Calculated properties

## AuSn$_{4}$Te$_{5}$ (No. 139)
r²SCAN+rVV10 results
density of states at the Fermi level: 0.33 per eV per atom

## Na$_{2}$PmYF$_{8}$ (No. 119)
r2SCAN results
remark: 4f levels left out
energy above the hull (EAH): 28 meV atom⁻¹
density: 4.42 g/cm³

## Hf$_{2}$FeSb (No. 11)
r2SCAN results
theoretical energy gap including spin-orbit interaction: 0.00 eV

## TlZnAsO$_{4}$ (No. 4)
HSE06 results
theoretical smallest direct gap: 4.72 eV
theoretical energy gap including spin-orbit interaction: 4.48 eV
theoretical lowest direct bandgap including spin-orbit interaction: 4.59 eV

## Ba$_{6}$Pt$_{2}$Se (No. 146)
r2SCAN results
average Bader volume of Ba: 45.1 Å³
average Bader volume of Pt: 51.0 Å³
average Bader volume of Se: 44.4 Å³

## RbTlAgBr$_{6}$ (No. 5)
HSE06 results
theoretical band gap: 1.16 eV

## BaLaTi$_{2}$O$_{6}$ (No. 123)
r²SCAN+U results
second-order elastic constant C$_{11}$: 309 GPa
second-order elastic constant C$_{12}$: 120 GPa
second-order elastic constant C$_{13}$: 117 GPa
second-order elastic constant C$_{33}$: 334 GPa
second-order elastic constant C$_{44}$: 93.8 GPa
second-order elastic constant C$_{66}$: 97.0 GPa

## Sc$_{2}$PuBr$_{6}$ (No. 12)
HSE06 results
theoretical band gap: 0.58 eV

## Y$_{6}$In$_{2}$C (No. 225)
r2SCAN results
optical absorption per unit volume of a small spherical particle in water between 400 and 700 nm: 19 μm²/μm³
optical absorption per unit volume of a small spherical particle in water between 700 and 1350 nm: 5.6 μm²/μm³

## CaAu$_{6}$Zn (No. 123)
r2SCAN results
ε$_{2}$^inter(0.5 eV): 56
ε$_{2}$^inter(0.75 eV): 58
ε$_{2}$^inter(1 eV): 52
ε$_{2}$^inter(1.25 eV): 26
ε$_{2}$^inter(1.5 eV): 24
ε$_{2}$^inter(2 eV): 11

## CsOsO$_{4}$ (No. 88), recoil-free γ-ray resonance absorption by osmium-189
r2SCAN results
Os isomer shift relative to a ¹⁸⁹Ir source: -2.70 mm/s

## Sc$_{4}$BiSbTe$_{2}$ (No. 10)
r²SCAN+rVV10 results
density of states at the Fermi level: 0.54 per eV per atom

## ordered CsI$_{0.5}$Br$_{3.5}$ (No. 139)
r²SCAN+rVV10 shifted to the HSE06 gap results
n$_{⊥c}$ (λ = 589 nm): 3.38
refractive index n$_{c}$ at 589 nm: 3.25

## SrCa$_{6}$Mg$_{2}$ (No. 12)
r2SCAN results
V$_{zz}$(Sr): -2.69 ×10²¹ V/m²
asymmetry parameter η of the Sr EFG tensor: 0.59
absolute value of eQV_zz/h at the strontium nucleus: 19.8 MHz
highest Sr NQR frequency: 3.21 MHz
V$_{zz}$(Mg): -0.07 ×10²¹ V/m²
asymmetry parameter η of the Mg EFG tensor: 0.94

## V$_{2}$Mo$_{4}$Al$_{3}$C$_{3}$ (No. 15)
r2SCAN results
average Bader volume of V: 10.0 Å³
average Bader volume of Mo: 15.9 Å³
average Bader volume of Al: 13.7 Å³
average Bader volume of C: 9.4 Å³

## δ-Gd$_{2}$Si$_{2}$O$_{7}$ (No. 62)
r2SCAN results
Néel transition temperature: 0.89 K
magnetic transition temperature from mean-field theory (MFT): 2.3 K
Weiss temperature: -1.7 K
magnon bandwidth: 0.16 meV
maximum magnon velocity: 0.050 km s⁻¹
slowest spin-wave velocity v$_{sw}$: 0.02 km s⁻¹

## VRh$_{6}$Ir (No. 123)
r2SCAN results
bulk modulus: 292 GPa

## ScZrNiIr (No. 216)
r2SCAN results
bulk modulus: 158 GPa

## Y$_{2}$NiPt$_{2}$ (No. 71)
r2SCAN results
Y-4d N(E$_{F}$) per eV per Y atom: 0.85
Ni-3d N(E$_{F}$) per eV per Ni atom: 0.97
Pt-5d N(E$_{F}$) per eV per Pt atom: 0.26

## RbPbYCl$_{6}$ (No. 163)
r²SCAN+rVV10 results
Rb 4p PDOS per atom integrated over occupied states: 6.0
occupied Rb 4p band center relative to the valence band maximum: -8.61 eV
Pb 6s PDOS per atom integrated over occupied states: 2.0
occupied Pb 6s band center relative to the valence band maximum: -5.46 eV
Pb 6p PDOS per atom integrated over occupied states: 1.2
Y 4d PDOS per atom integrated over occupied states: 1.6

## NbReSi (Ima2)
r2SCAN results
reflectance (λ = 450 nm): 54 %
reflectance (λ = 550 nm): 57 %
reflectance (λ = 633 nm): 55 %
reflectance (λ = 650 nm): 54 %

## AmPdH3 (Pm-3m)
r2SCAN results
d$_{NN}$(Pd–H): 1.89 Å
d$_{NN}$(Am–H): 2.68 Å

## La2Hf2O5Se2 (I4/mmm)
r²SCAN shifted to the HSE06 gap results
direct-transition absorption onset at α = 1 × 10⁴ cm⁻¹: 3.23 eV
theoretical offset of the absorption onset above the band gap: 0.46 eV
direct-transition absorption onset at α = 10 × 10⁴ cm⁻¹: 4.29 eV
optical absorption coefficient for vertical transitions at a wavelength of 589 nm: 0.00 per μm
η$_{max}$ of an ideal 0.5 μm thick solar cell (direct transitions only): 2.2 %

## Sc$_{4}$Ru$_{3}$Sn (No. 166)
r2SCAN results
Fermi-level density of states g(E$_{F}$) in the presence of SOC: 0.44 per eV per atom